a-InGaZnO$_{4}$ model prepared by cooling at 270 K/ps, In atom (neighbours O at 2.06, 2.07, 2.28, 2.29 and 2.40 Å; nearest metal Ga at 3.21 Å; 1.85 Å from the defect) at an O vacancy (charge +2; the missing O was bonded to 1 In, 1 Ga and 1 Zn; nearest metals In at 1.9 Å, Zn at 2.0 Å, Ga at 2.5 Å, Ga at 3.1 Å and Ga at 3.3 Å) by HSE06 on r2SCAN geometries (remark: such values missed their lab check, which had only other elements; a learned potential made the glass) -> ¹¹⁵In C_Q -341 MHz, electric field gradient asymmetry parameter 0.52
amorphous In2O3, In atom (bonded to 6 O; 3.78 Å from the defect) at an O vacancy holding two H (charge +2; as one H on metal and a hydroxyl; the missing O was bonded to 4 In; nearest metals In at 2.0 Å, In at 2.1 Å, In at 2.7 Å, In at 2.8 Å and In at 3.8 Å) by r²SCAN (remark: such values missed their lab check, which had only other elements; a learned potential made the glass) -> ¹¹⁵In C_Q 155 MHz, electric field gradient asymmetry parameter 0.14
In-Zn-O in the amorphous phase (In:Zn at. ratio 2:1), In atom (bonded to 6 O; 2.26 Å from the defect) at an O vacancy holding one H (charge +1; as H on metal; the missing O was bonded to 3 In and 1 Zn; nearest metals Zn at 2.2 Å, In at 2.2 Å, In at 2.3 Å, In at 2.3 Å and Zn at 3.4 Å) by HSE06 on r2SCAN geometries (remark: such values missed their lab check, which had only other elements; a learned potential made the glass) -> ¹¹⁵In C_Q 273 MHz
amorphous In-Ga-Zn oxide (In:Ga:Zn = 2:1:1), In atom (bonded to 6 O; 3.04 Å from the defect) at interstitial H (charge -1; as a hydroxyl; nearest metals Ga at 2.4 Å, In at 2.5 Å, In at 2.6 Å, Zn at 2.7 Å and In at 3.0 Å) by LAK on r2SCAN geometries (remark: such values missed their lab check, which had only other elements; a learned potential made the glass; it may ionize in a larger cell; metals trap two of the electrons, and in HSE06 such forms are almost never as stable as charge +1) -> ¹¹⁵In C_Q 189 MHz
amorphous 3:1:2 indium-gallium-zinc oxide, In atom (bonded to 6 O at 2.10 to 2.45 Å), no defects, quench #2 by HSE06 on r2SCAN geometries (remark: such values missed their lab check, which had only other elements; a learned potential made the glass) -> ¹¹⁵In C_Q -257 MHz
amorphous In-Zn oxide (In:Zn = 5:1), In atom (bonded to 6 O; 3.21 Å from the defect) at interstitial H (charge -1; as H on metal; nearest metals In at 1.9 Å, In at 2.3 Å, Zn at 2.6 Å, Zn at 2.9 Å and In at 3.2 Å) by r²SCAN (remark: such values missed their lab check, which had only other elements; a learned potential made the glass; usually not the lowest form at this charge) -> ¹¹⁵In C_Q -299 MHz, electric field gradient asymmetry parameter 0.14
In-Ga-O in the amorphous phase (In:Ga at. ratio 3:1), In atom (bonded to 6 O; 3.60 Å from the defect) at interstitial H (charge -1; as a hydroxyl; nearest metals In at 2.6 Å, In at 2.8 Å, In at 2.8 Å, In at 2.9 Å and Ga at 3.0 Å) by r²SCAN (remark: such values missed their lab check, which had only other elements; a learned potential made the glass; the structure isn't a minimum in HSE06; it may ionize in a larger cell; metals trap two of the electrons, and in HSE06 such forms are almost never as stable as charge +1; includes a lasting rearrangement of the glass) -> ¹¹⁵In C_Q -184 MHz, electric field gradient asymmetry parameter 0.64
amorphous In-Ga-Zn oxide (In:Ga:Zn = 10:1:1), In atom (bonded to 5 O; to 6 O without the defect; 2.29 Å from the defect) at an O vacancy (charge 0; the missing O was bonded to 4 In; nearest metals In at 1.9 Å, In at 2.1 Å, In at 2.3 Å, In at 2.3 Å and In at 3.4 Å) by LAK on r2SCAN geometries (remark: such values missed their lab check, which had only other elements; a learned potential made the glass) -> ¹¹⁵In C_Q 155 MHz
In-Ga-O in the amorphous phase (In:Ga at. ratio 1:1), In atom (bonded to 7 O; 3.23 Å from the defect) at interstitial H (charge +1; as a hydroxyl; nearest metals Ga at 2.3 Å, Ga at 2.3 Å, Ga at 2.5 Å, Ga at 2.9 Å and In at 3.2 Å) by r²SCAN (remark: such values missed their lab check, which had only other elements; a learned potential made the glass) -> ¹¹⁵In C_Q -229 MHz, electric field gradient asymmetry parameter 0.32
amorphous 1:2:1 indium-gallium-zinc oxide, In atom (bonded to 6 O; 4.00 Å from the defect) at an O vacancy holding one H (charge -1; as H on metal; the missing O was bonded to 1 In and 2 Ga; nearest metals In at 1.6 Å, Ga at 1.7 Å, Ga at 2.0 Å, Zn at 3.4 Å and In at 3.8 Å) by HSE06 on r2SCAN geometries (remark: such values missed their lab check, which had only other elements; a learned potential made the glass; metals trap two of the electrons, and in HSE06 such forms are almost never as stable as charge +1; the sign means little, as η is near 1) -> ¹¹⁵In C_Q 107 MHz
amorphous 5:1:3 indium-gallium-zinc oxide, In atom (bonded to 6 O; 3.66 Å from the defect) at interstitial H (charge -1; as H on metal; nearest metals In at 1.8 Å, In at 2.1 Å, Zn at 2.3 Å, In at 3.2 Å and In at 3.3 Å) by HSE06 on r2SCAN geometries (remark: such values missed their lab check, which had only other elements; a learned potential made the glass; usually not the lowest form at this charge; includes a lasting rearrangement of the glass; the sign means little, as η is near 1) -> ¹¹⁵In C_Q 190 MHz
amorphous 1:3:2 indium-gallium-zinc oxide, In atom (bonded to 5 O; 3.99 Å from the defect) (the lower in coupling of 2 such) at an O vacancy (charge +2; the missing O was bonded to 2 In, 1 Ga and 1 Zn; nearest metals Ga at 2.1 Å, In at 2.3 Å, Zn at 2.5 Å, In at 2.7 Å and Ga at 3.6 Å) by LAK on r2SCAN geometries (remark: such values missed their lab check, which had only other elements; a learned potential made the glass; includes a lasting rearrangement of the glass) -> ¹¹⁵In C_Q -282 MHz
In-Zn-O in the amorphous phase (In:Zn at. ratio 1:3), In atom (bonded to 5 O; 2.62 Å from the defect) at interstitial H (charge +1; as a hydroxyl; nearest metals Zn at 2.4 Å, Zn at 2.5 Å, Zn at 2.5 Å, Zn at 2.5 Å and In at 2.6 Å) by LAK on r2SCAN geometries (remark: such values missed their lab check, which had only other elements; a learned potential made the glass) -> ¹¹⁵In C_Q 225 MHz
amorphous 4:1:1 indium-gallium-zinc oxide, In atom (bonded to 5 O and 1 H; to 6 O without the defect; 2.10 Å from the defect) at an O vacancy holding one H (charge +1; as H on metal; the missing O was bonded to 3 In and 1 Zn; nearest metals Zn at 1.9 Å, In at 2.1 Å, In at 2.2 Å, In at 2.4 Å and In at 3.6 Å) by r²SCAN (remark: such values missed their lab check, which had only other elements; a learned potential made the glass; the sign means little, as η is near 1) -> ¹¹⁵In C_Q 139 MHz, electric field gradient asymmetry parameter 1
amorphous In-Ga-Zn oxide (In:Ga:Zn = 4:2:3), In atom (bonded to 5 O; 3.51 Å from the defect) at an O vacancy holding one H (charge +1; as H on metal; the missing O was bonded to 1 In, 1 Ga and 1 Zn; nearest metals Ga at 1.8 Å, In at 2.1 Å, Zn at 2.4 Å, In at 3.2 Å and Zn at 3.3 Å) by r²SCAN (remark: such values missed their lab check, which had only other elements; a learned potential made the glass; the sign means little, as η is near 1) -> ¹¹⁵In C_Q 158 MHz, electric field gradient asymmetry parameter 0.93
amorphous 3:1:1 indium-gallium-zinc oxide, In atom (bonded to 5 O; 3.88 Å from the defect) at interstitial H (charge +1; as a hydroxyl; nearest metals Ga at 2.6 Å, In at 2.6 Å, In at 2.6 Å, In at 3.0 Å and Zn at 3.2 Å) by HSE06 on r2SCAN geometries (remark: such values missed their lab check, which had only other elements; a learned potential made the glass) -> ¹¹⁵In C_Q 158 MHz